Computed values

We ran r2SCAN meta-GGA on chalcopyrite MgSiN2 and found that its atomic volume is 10.6 Å³ per atom.